DFT results

crystal & space group & case & theory & surface energy [J/m2] \\
\hline
Rb$_8$C$_2$I$_3$Br$_3$ & No. 166 & (01-11) surface plane & DFT-r2SCAN & 0.17 \\